{"formula": "4H-SiC(1-100) with an overlayer of SiO2", "case": "C on Si's site (charge 0; 2.0 Å into the 4H-SiC from the interface; nearest its centre are C at 0.0 Å, C at 1.7 Å and C at 1.7 Å) in a stack", "xc": "PBEsol on HSE06 geometries", "remark": "atoms' shifts narrowly missed their lab check; one small model of the interface", "defect-induced C 1s BE shift without final-state effects (mean of 4 atoms 1.7 Å from the defect center) [eV]": 0.72, "defect-induced Si 2p core-level binding-energy shift without final-state effects, for an individual atom 2.9 Å from the defect centre [eV]": -0.02, "mean defect-induced chemical shift of the silicon 2p binding energy (initial state, 2 atoms, lower-valued of 2 environments at 3.0 Å from the defect centre) [eV]": -0.07, "mean defect-induced chemical shift of the silicon 2p binding energy (initial state, 5 atoms, higher-valued of 2 environments at 3.0 Å from the defect centre) [eV]": 0.00, "defect-induced Si 2p BE shift without final-state effects (mean of 3 atoms 3.1 Å from the defect center) [eV]": 0.05, "defect-induced O 1s core-level binding-energy shift without final-state effects, for an individual atom 3.2 Å from the defect centre [eV]": -0.03}